Relaxed structures from a DFT study of the reaction SiH3CH3* → SiH2CH3* + H* on Si-terminated Mo3Si(110) precovered with 3.7 PF3 per nm²

They can include metastable forms and reference structures, such as a clean host or a free molecule. Learned potentials proposed many of the starting structures, and made any amorphous part.

A slab (F15Mo48P5Si24), relaxed in rev-vdW-DF2 with the first 32 atoms held:
92
Lattice="11.9807 0 0 -3.9936 11.2955 0 0 0 25" pbc="T T F"
Si 5.99 0 6
Si 9.984 1.412 6
Si 1.997 2.824 6
Si 5.99 4.236 6
Si -1.997 5.648 6
Si 1.997 7.06 6
Si 5.99 8.472 6
Si -1.997 9.884 6
Mo 0.499 0.706 6.865
Mo 3.494 0.706 6.865
Mo -0.499 3.53 6.865
Mo 8.486 3.53 6.865
Mo 4.493 6.354 6.865
Mo 7.488 6.354 6.865
Mo 0.499 9.178 6.865
Mo 3.494 9.178 6.865
Mo 7.987 0.706 7.729
Mo 5.99 2.118 7.729
Mo 3.994 3.53 7.729
Mo 1.997 4.942 7.729
Mo 0 6.354 7.729
Mo -1.997 7.766 7.729
Mo 7.987 9.178 7.729
Mo 5.99 10.589 7.729
Mo 1.498 2.118 8.594
Mo 10.483 2.118 8.594
Mo 6.489 4.942 8.594
Mo 9.485 4.942 8.594
Mo 2.496 7.766 8.594
Mo 5.491 7.766 8.594
Mo -1.498 10.589 8.594
Mo 1.498 10.589 8.594
Si 3.986 1.405 9.435
Si 7.991 2.828 9.434
Si -0.009 4.232 9.434
Si 3.99 5.654 9.44
Si 7.981 7.051 9.445
Si -0.003 8.467 9.447
Si 3.993 9.879 9.43
Si -3.984 11.291 9.445
Mo 9.459 0.598 10.308
Mo 6.517 0.812 10.31
Mo 5.399 3.47 10.301
Mo 2.579 3.584 10.309
Mo 1.439 6.273 10.31
Mo -1.488 6.454 10.319
Mo -2.547 9.101 10.318
Mo 6.585 9.229 10.312
Mo 0.008 2.117 11.14
Mo 9.977 3.524 11.149
Mo 4.007 7.78 11.143
Mo 2.001 9.193 11.14
Mo -0.005 10.584 11.149
Mo 1.999 0.703 11.164
Mo 7.968 4.921 11.152
Mo 5.979 6.343 11.155
Mo 0.416 4.821 12.032
Mo 7.55 2.198 12.071
Mo 4.428 10.513 12.076
Mo 4.391 1.97 12.243
Mo 8.367 7.598 12.239
Mo 3.581 5.082 12.252
Mo -0.396 7.889 12.273
Mo 7.586 10.729 12.258
Si 1.962 7.005 12.629
Si 6.058 0.051 12.665
Si 9.916 1.359 12.66
Si 2.039 2.933 12.666
Si 5.923 4.109 12.654
Si -1.911 5.715 12.668
Si 6.03 8.59 12.66
Si -2.058 9.781 12.662
P 4.257 1.577 14.601
P 3.694 5.43 14.619
P 7.992 7.091 14.559
P -0.056 8.018 14.645
P 7.64 11.112 14.622
F 7.201 5.75 14.852
F 3.789 0.133 15.052
F 0.148 1.246 15.09
F 4.143 6.87 15.1
F 1.258 8.752 15.143
F 5.516 1.708 15.543
F 3.236 2.361 15.527
F 4.703 4.625 15.537
F 2.429 5.267 15.543
F 0.07 6.717 15.521
F 7.123 8.011 15.514
F 6.338 11.02 15.51
F 9.161 6.821 15.59
F -1.047 8.804 15.587
F -3.392 10.289 15.582
